Calculated properties

r2SCAN + spin-orbit coupling predicts that hole carriers in Ba3P4O13 (space group P-1) (remark: The holes are so heavy that they may hop rather than move in bands, which the calculation assumes) has a peak relaxation-time-normalized power factor at 300 K of 2.8 ×10¹⁰ W/(m K² s), a peak relaxation-time-normalized power factor at 600 K of 2.9 ×10¹⁰ W/(m K² s) and a peak relaxation-time-normalized power factor at 900 K of 3.2 ×10¹⁰ W/(m K² s).

r2SCAN + spin-orbit coupling predicts that Ca2Fe2Si2N (space group C2/m) has an orbital contribution to the Fe magnetic moment with spins oriented along [1 −0.07 0.23] of 0.051 μ_B and an orbital contribution to the Fe magnetic moment with spins oriented along [−0.01 1 −0.06] of 0.033 μ_B.